Computed values

* Si(110):H with one Si–H bond per top-layer atom, reaction Si-H* + Si3H8 → Si-SiH2(SiH3)* + SiH4, lateral cell area 1.25 nm², under 10 Pa of gas: transition-state theory on optB88-vdW//r2SCAN+rVV10 (remark: r2SCAN+rVV10 missed its lab check on sticking probabilities; with estimated vibrations) log10[k(250 °C)/s⁻¹] for the adsorbed precursor state reacting -12.0
* amorphous HfO2 with 6.7 OH per nm², reaction C5H9O2* + H2O → tBuCOOH + OH* at a full inhibitor layer of pivalic acid (bound by tBuCOOH + OH* → C5H9O2* + H2O; 3.3 per nm²), 1.19 nm² cell: ωB97M-V//r2SCAN+rVV10 (remark: r2SCAN+rVV10 missed its lab check on layers' densities and losses; one patch of a glass that a learned potential made) E(adsorbed products) − E(separated reactants) -0.11 eV, reaction energy from the separated reactants to the separated products 0.94 eV, energy required to desorb the gaseous product 1.05 eV
* bare TiN(100), reaction ZnEt2 → ZnEt* + Et* (ZnEt2 = diethylzinc) at a full inhibitor layer of aniline (bound by aniline → C6H6N* + ½ H2; 4.5 per nm²), less one molecule per cell,, 1.78 nm² cell: r2SCAN+rVV10 QTAIM charge of the reacting Ti atom at the transition state 1.92 e, QTAIM charge of the reacting N atom at the transition state -1.68 e, QTAIM charge of the reacting Zn atom at the transition state 0.91 e, QTAIM charge of the reacting C atom at the transition state -0.48 e
* TiC (100), bare, reaction Mo(CO)6 → Mo(CO)5* + CO*, lateral cell area 1.21 nm², under 10 Pa of gas: transition-state theory on r2SCAN+rVV10 (remark: this method missed its lab check on sticking probabilities; the product can fall back, so it assumes a further step that takes 1 s; the saddle may be that of another motion) log10 of net reaction events per site per second at 150 °C, disregarding competing reactions 2.0, log10 of net reaction events per site per second at 250 °C, disregarding competing reactions -0.5, log10 of net reaction events per site per second at 350 °C, disregarding competing reactions -3.2, log10 of net reaction events per site per second at 450 °C, disregarding competing reactions -5.0
* hydroxylated rutile SnO2(110) carrying 4.7 terminal OH per nm² and 4.7 bridging OH per nm², reaction O-[C3H9Si]* + MoCl5 → O-MoCl4* + [C3H9Si]Cl at a full inhibitor layer of (dimethylamino)trimethylsilane (bound by SiMe3(NMe2) + H* → SiC3H9* + C2H7N; 2.3 per nm²), less one molecule per cell,, simulation cell cross-section 1.29 nm²: r2SCAN+rVV10 (remark: not checked against measurements; sensitive to the slab's thickness) E(adsorbed products) − E(separated reactants) -1.54 eV, reaction energy from the separated reactants to the separated products -0.81 eV
* AlN(0001), with NH2 on three in four of the top Al atoms and NH3 on the rest, carrying the product of Mo(MeCp)(CO)2(NO) → Mo(MeCp)(CO)(NO)* + CO, reaction Mo(MeCp)(CO)(NO)* + H2 → MoH(CO)(NO)* + MeCpH, 1.00 nm² cell: optB88-vdW//r2SCAN+rVV10 (remark: not checked against measurements; the adsorbed and transition states count from slightly different forms of the surface; the polar slab has an unscreened field; the reference surface relaxed to a lower form) ETS − EIS, with the adsorbed state as initial state (IS) 1.46 eV
* Cu (111), bare, reaction MoO2(acac)2 → MoO(acac)2* + O* (MoO2(acac)2 = bis(acetylacetonato)dioxomolybdenum), simulation cell cross-section 1.48 nm²: r2SCAN+rVV10 Mo–O separation at the saddle point for the bond that breaks 2.85 Å, lower bound on the saddle-point imaginary frequency 49 cm^-1
* W (110), bare, tetrakis(dimethylamido)hafnium adsorbed on a full inhibitor layer of (dimethylamino)dimethyl(3,3,3-trifluoropropyl)silane (bound by SiMe2(C2H4CF3)(NMe2) → SiC6H13NF3* + CH3*; 1.3 per nm²), less one molecule per cell,, lateral cell area 1.48 nm², under 10 Pa of gas: transition-state theory on optB88-vdW//r2SCAN+rVV10 (remark: not checked against measurements; with estimated vibrations) log10(equilibrium coverage) of the molecularly adsorbed species at 250 °C, as a fraction of sites and with reactions neglected 0.0
* amorphous Si2N2O with 1.7 NH2, 3.4 OH and 3.4 NH per nm², tetrakis(dimethylamido)hafnium adsorbed on a full inhibitor layer of (dimethylamino)trimethylsilane (bound by SiMe3(NMe2) + H* → SiC3H9* + C2H7N; 2.5 per nm²), less one molecule per cell,, 1.18 nm² cell, gas at 10 Pa: transition-state theory on r2SCAN+rVV10 (remark: not checked against measurements; one patch of a glass that a learned potential made; the slab has a lower form; with estimated vibrations) log10(equilibrium coverage) of the molecularly adsorbed species at 250 °C, as a fraction of sites and with reactions neglected -8.1
* wurtzite-structure (B4) CoO(0001) with 5.7 bridging OH per nm², standing in for the native oxide of cobalt, reaction [C4H9O3P]H* + Ru(EtCp)2 → [C4H9O3P]Ru(EtCp)* + EtCpH (Ru(EtCp)2 = bis(ethylcyclopentadienyl)ruthenium) at a full inhibitor layer of butylphosphonic acid (bound by BuPO3H2 → PC4H10O3* + H*; 2.8 per nm²), simulation cell cross-section 1.40 nm²: HSE06-D3(BJ)//r2SCAN+rVV10 (remark: not checked against measurements; an unconfirmed saddle) transition-state level, with the zero of energy at the separated reactants 1.45 eV, ETS − EIS, with the adsorbed state as initial state (IS) 2.42 eV
* (0001)-oriented wurtzite ZnO with a hydroxyl-terminated surface carrying 5.6 bridged OH groups/nm², reaction HfCl4 → HfCl3* + Cl* at a full inhibitor layer of butanethiol (bound by BuSH + OH* → C4H9S* + H2O; 5.5 per nm²), less one molecule per cell,, lateral cell area 1.44 nm², under 10 Pa of gas: transition-state theory on ωB97M-V//r2SCAN+rVV10 (remark: not checked against measurements; from a constrained structure, not a true saddle; the polar slab has an unscreened field; the top may be a constrained point on the way into the layer; the top of the way in, as none of the reaction's own was located; with estimated vibrations) log10[k(250 °C)/s⁻¹] for the adsorbed precursor state reacting 2.2
* Si0.5Ge0.5(100)-(2×1), with one H on each dimer atom, MoOCl4 adsorbed, 1.22 nm² cell, gas at 10 Pa: transition-state theory on HSE06-D3(BJ)//r2SCAN+rVV10 (remark: not checked against measurements; an electron probably moves on adsorption; its electronic state is in doubt; one random arrangement of the alloy) log10(equilibrium coverage) of the molecularly adsorbed species at 250 °C, as a fraction of sites and with reactions neglected -3.7
* O-precovered Mo(110) (θ = 0.5 ML, threefold hollows, 2×1 structure), reaction [C6H6N]* + MoO2Cl2 → Cl* + [C6H6N]MoO2Cl at a full inhibitor layer of aniline (bound by aniline → C6H6N* + ½ H2; 3.9 per nm²), less one molecule per cell,, simulation cell cross-section 1.82 nm²: rev-vdW-DF2//r2SCAN+rVV10 (remark: not checked against measurements; a lower path may exist; the top may be a constrained point on the way into the layer) transition-state level, with the zero of energy at the separated reactants -0.25 eV
* bare Ru(10-10), tetrakis(dimethylamido)hafnium adsorbed on a full inhibitor layer of aniline (bound by aniline → C6H6N* + ½ H2; 3.3 per nm²), less one molecule per cell,, 0.92 nm² cell: transition-state theory on rev-vdW-DF2//r2SCAN+rVV10 (remark: not checked against measurements; crowded by its periodic images; its electronic state is in doubt; r2SCAN+rVV10's magnetism here may be an artefact; with estimated vibrations) Arrhenius parameter Ea of molecular desorption at 250 °C 0.99 eV, log10 of the molecular desorption rate constant in s⁻¹ at 150 °C 7.3, log10 of the molecular desorption rate constant in s⁻¹ at 250 °C 9.6, log10 of the molecular desorption rate constant in s⁻¹ at 350 °C 11.1
* a-SiO2 with a surface OH coverage of 4.1 per nm², reaction O-H* + Cu(hfac)2 → O-Cu(hfac)* + Hhfac (Cu(hfac)2 = bis(hexafluoroacetylacetonato)copper) at a full inhibitor layer of (dimethylamino)trimethylsilane (bound by SiMe3(NMe2) + H* → SiC3H9* + C2H7N; 2.8 per nm²), simulation cell cross-section 1.45 nm²: HSE06-D3(BJ)//r2SCAN+rVV10 (remark: not checked against measurements; one patch of a glass that a learned potential made; the slab has a lower form) transition-state level, with the zero of energy at the separated reactants 1.66 eV, ΔETS = ETS(with inhibitor) − ETS(without inhibitor), best site on each surface 2.00 eV, E(adsorbed products) − E(separated reactants) 1.48 eV, reaction energy from the separated reactants to the separated products 0.72 eV
* bare Ge(100), with buckled dimers (p(2×2)), reaction Si2H6 → SiH3* + SiH3*, 1.28 nm² cell: r2SCAN+rVV10 (remark: an unconfirmed saddle) lower bound on the saddle-point imaginary frequency 169 cm^-1
* disordered RuO2 layer on Ru(0001), with 3.8 OH per nm² (a model of ruthenium's native oxide), H2O adsorbed on a full inhibitor layer of acetic acid (bound by AcOH + OH* → C2H3O2* + H2O; 3.8 per nm²), 1.57 nm² cell: r2SCAN+rVV10 (remark: one patch of a glass that a learned potential made) change in surface dipole moment per simulation cell upon adsorption (positive when its positive end faces outward) 0.07 e Å, work function change ΔΦ on adsorption -0.07 eV, ΔZPE for adsorption 0.12 eV, ΔS_ads^harm at 250 °C, 1 bar -168 J/(mol K)
* β-Si3N4(0001) with 6.0 OH and 6.0 NH per nm², carrying the product of O-H* + Ru(EtCp)(NC4H4) → O-Ru(EtCp)* + pyrrole, reaction Ru(EtCp)* + H2 → RuH(EtCp)* + H* (with that H on an atom that held the fragment), simulation cell cross-section 1.50 nm²: r2SCAN+rVV10 (remark: the slab has a lower form) H–O separation at the saddle point for the bond that forms 1.22 Å, Ru–H separation at the saddle point for the bond that forms 1.75 Å, interatomic H–H distance at the TS for a bond that breaks 1.11 Å, lower bound on the saddle-point imaginary frequency 1110 cm^-1, ZPE(TS) − ZPE(separated reactants) 0.08 eV
* a-WO3 surface (4.1 OH nm⁻²) representing the native oxide of tungsten, reaction MoCl5 → MoCl4* + Cl* at a full inhibitor layer of trimethoxy(propyl)silane (bound by Si(nPr)(OMe)3 + H* → SiC5H13O2* + CH4O; 2.0 per nm²), less one molecule per cell,, lateral cell area 1.46 nm², under 10 Pa of gas: transition-state theory on r2SCAN+rVV10 (remark: not checked against measurements; a higher saddle may lie on the way; in the adsorbed product the ligand only bridges to the surface; no saddle was found; one patch of a glass that a learned potential made; the product can fall back, so it assumes a further step that takes 1 s; the products lie above the transition state; with estimated vibrations) log10 of net reaction events per site per second at 250 °C, disregarding competing reactions -6.1, log10 of net reaction events per site per second at 400 °C, disregarding competing reactions -7.7, log10 of net reaction events per site per second at 550 °C, disregarding competing reactions -8.7
* amorphous TiO2 with adsorbed O-Ru(EtCp)* (OH density 4.1 per nm²) from the reaction of Ru(EtCp)(NC4H4) with O-H* that releases pyrrole (C4H4NH), reaction Ru(EtCp)* + H2 → RuH* + EtCpH, lateral cell area 1.46 nm², under 10 Pa of gas: transition-state theory on rev-vdW-DF2//r2SCAN+rVV10 (remark: not checked against measurements; from a constrained structure, not a true saddle; one patch of a glass that a learned potential made; with estimated vibrations) log10 of net reaction events per site per second at 150 °C, disregarding competing reactions -13.5, log10 of net reaction events per site per second at 250 °C, disregarding competing reactions -10.0, log10 of net reaction events per site per second at 350 °C, disregarding competing reactions -7.7, log10 of net reaction events per site per second at 450 °C, disregarding competing reactions -6.1
* Cu2O(100) with 5.6 bridging OH per nm² (a model of copper's native oxide), carrying the product of O-H* + Ru(EtCp)(dmpd) → O-Ru(EtCp)* + Hdmpd, H2 adsorbed, simulation cell cross-section 1.43 nm²: transition-state theory on r2SCAN+rVV10 (remark: not checked against measurements; the precursor's own reaction is doubtful) log10 of the molecular desorption rate constant in s⁻¹ at 350 °C 13.0, log10 of the molecular desorption rate constant in s⁻¹ at 450 °C 13.0
* a-Al2O3 with a surface OH coverage of 7.2 per nm², HfCl4 adsorbed on a full inhibitor layer of bis(dimethylamino)dimethylsilane (bound by SiMe2(NMe2)2 + H* → SiC4H12N* + C2H7N; 1.8 per nm²), simulation cell cross-section 1.11 nm²: transition-state theory on r2SCAN+rVV10 (remark: not checked against measurements; one patch of a glass that a learned potential made; the slab has a lower form; with estimated vibrations) log10 of the pre-exponential factor for molecular desorption in s⁻¹ at 250 °C 17.0, log10 of the molecular desorption rate constant in s⁻¹ at 150 °C 0.6, log10 of the molecular desorption rate constant in s⁻¹ at 250 °C 3.8, log10 of the molecular desorption rate constant in s⁻¹ at 350 °C 5.9
* Co (0001), bare, reaction HfCp2Me2 → Hf(C5H5)2Me* + Me* (HfCp2Me2 = bis(cyclopentadienyl)dimethylhafnium), lateral cell area 0.84 nm², under 10 Pa of gas: transition-state theory on optB88-vdW//r2SCAN+rVV10 (remark: r2SCAN+rVV10 missed its lab check on sticking probabilities; an approximate top, which may be no true saddle; crowded by its periodic images; the product can fall back, so it assumes a further step that takes 1 s; with estimated vibrations) log10 of net reaction events per site per second at 150 °C, disregarding competing reactions 3.4, log10 of net reaction events per site per second at 250 °C, disregarding competing reactions -0.3, log10 of net reaction events per site per second at 350 °C, disregarding competing reactions -2.9, log10 of net reaction events per site per second at 450 °C, disregarding competing reactions -4.7
* NiSi(010) without adsorbates, in the Pnma convention that takes b as the shortest axis, reaction HfCp(NMe2)3 → C11H22HfN3* + H* (by C-H scission; HfCp(NMe2)3 = (cyclopentadienyl)tris(dimethylamido)hafnium), lateral cell area 1.13 nm², under 10 Pa of gas: transition-state theory on rev-vdW-DF2//r2SCAN+rVV10 (remark: this method missed its lab check on sticking probabilities; assumes that the H is carried off; crowded by its periodic images; the slab has a lower form) log10 of net reaction events per site per second at 150 °C, disregarding competing reactions -2.4, log10 of net reaction events per site per second at 250 °C, disregarding competing reactions -1.2, log10 of net reaction events per site per second at 350 °C, disregarding competing reactions -2.2, log10 of net reaction events per site per second at 450 °C, disregarding competing reactions -2.8
* bare C54-TiSi2(001), reaction MoO2Cl2 → MoO2Cl* + Cl* at a full inhibitor layer of bis(dimethylamino)dimethylsilane (bound by SiMe2(NMe2)2 → SiC4H12N* + C2H6N*; 1.3 per nm²), 1.57 nm² cell, gas at 10 Pa: transition-state theory on optB88-vdW//r2SCAN+rVV10 (remark: not checked against measurements; an upper limit; the slab has a lower form; with estimated vibrations) lg of the reactive collision probability at the surface at 400 °C 0.0